formula & system & method & remark & result \\
\hline
low quartz (silica) & N substitutional on O (N_O), charge -1, atom: O with 2 Si at 1.59 to 1.66 Å, 2.8 Å from the defect & PBEsol ΔSCF on r2SCAN geometries & such values missed their lab check & core-level O 1s binding-energy shift (relative to the perfect crystal) -1.47 eV \\
a-InGaZnO4 model prepared by cooling at 3 K/ps & O atom (bonded to 2 In and 1 Zn; 2.97 Å from the defect) at an O vacancy (charge 0; the missing O was bonded to 2 Ga and 1 Zn; nearest metals Ga at 1.4 Å, Zn at 1.4 Å, Ga at 2.1 Å, Zn at 3.5 Å and Zn at 3.6 Å) & DFT (r2SCAN) & such values missed their lab check; a learned potential made the glass & quadrupole coupling C_Q of ¹⁷O 6.05 MHz; field-gradient asymmetry η 0.34 \\
formation of RuO* and chd* from RuO(chd)* on the Ru(10-15) facet & chd: 1,3-cyclohexadiene & harmonic transition-state theory on rev-vdW-DF2 & this method missed its lab check on barriers & log10 of the forward rate constant in s⁻¹ (200 °C) 7.3; log10 of the forward rate constant in s⁻¹ (300 °C) 8.3; log10 of the forward rate constant in s⁻¹ (400 °C) 9.1; log10 of the backward rate constant in s⁻¹ (300 °C, per site at unit coverages) 4.2 \\